Simulation summary

compound; case; method; remark; log10 of the reaction frequency per molecule (s⁻¹) in 100 Pa of co-reactant at 200 °C; log10 of the reaction frequency per molecule (s⁻¹) in 100 Pa of co-reactant at 300 °C; log10 of the reaction frequency per molecule (s⁻¹) in 100 Pa of co-reactant at 400 °C
gas-phase reaction Ge(hmds)2 + HF → GeF(hmds) + SiMe3(NHSiMe3); hmds: bis(trimethylsilyl)amido; transition-state theory on ωB97M-V//PBE0-D3(BJ); "not checked against measurements; the reactants first form a complex; the barrier from the reactants' complex may be much higher"; 3.7; 3.5; 3.3
gas-phase reaction SiH2(NMe2)2 + HF → SiHF(NMe2)2 + H2; -; transition-state theory on ωB97M-V//PBE0-D3(BJ); "not checked against measurements; the barrier from the reactants' complex may be much higher"; -8.5; -6.7; -5.4
gas-phase reaction YCp3 + H2O → YCp2(OH) + CpH; -; transition-state theory on ωB97M(2)//PBE0-D3(BJ); "not checked against measurements; the saddle lies below the separated products; the barrier from the reactants' complex may be much higher"; 0.9; 1.3; 1.6
gas-phase reaction Bi(OtBu)3 + H2O → Bi(OH)(OtBu)2 + tBuOH; -; transition-state theory on ωB97M(2)//PBE0-D3(BJ); "not checked against measurements; the barrier from the reactants' complex may be much higher"; -1.5; -0.9; -0.5